Computed values

Q: What does HSE06 on r²SCAN geometries give for an O atom (bonded to 1 In, 1 Ga and 2 Zn; 3.93 Å from the defect) at interstitial H (charge -1; as a hydroxyl; nearest metals Ga at 2.6 Å, Zn at 2.6 Å, Ga at 2.7 Å, Zn at 2.7 Å and In at 3.0 Å) in a-InGaZnO₄ obtained at a quenching rate of 270 K ps⁻¹ (remark: such values missed their lab check; a learned potential made the glass; it may ionize in a larger cell; metals trap two of the electrons, and in HSE06 such forms are almost never as stable as charge +1; includes a lasting rearrangement of the glass)?
A: The ¹⁷O NMR quadrupolar coupling parameter C_Q is 2.26 MHz.